Computed values

Boltzmann equation in r2SCAN run on In2Ga3As3S3 (Pmm2) finished: Wigner coherence term as a fraction of the total lattice thermal conductivity at 300 K (r2SCAN, Boltzmann transport) = 2.00 %, mean relative spectral width of the phonon modes at 300 K from Boltzmann transport theory at the r²SCAN level = 2.00 %, average lattice thermal conductivity at 300 K from the Boltzmann transport equation with r2SCAN = 5.51 W m-1 K-1
Boltzmann equation in r2SCAN+rVV10 run on defect chalcopyrite HgIn2Te4 finished: Wigner coherence term as a fraction of the total lattice thermal conductivity at 300 K (r2SCAN, Boltzmann transport) = 2.76 %, max-to-min anisotropy ratio of the phonon thermal conductivity at 300 K from r²SCAN BTE calculations = 1.06, minimum over directions of the lattice thermal conductivity κl at 300 K from r2SCAN Boltzmann transport = 1.45 W m-1 K-1, mean relative spectral width of the phonon modes at 300 K from Boltzmann transport theory at the r²SCAN level = 1.58 %, average lattice thermal conductivity at 300 K from the Boltzmann transport equation with r2SCAN = 1.51 W m-1 K-1